Computed values

crystal	space group	method	cell volume per atom [Å3/atom]
potassium aluminum telluride KAlTe2	I4/mcm	HSE06+D3	29.6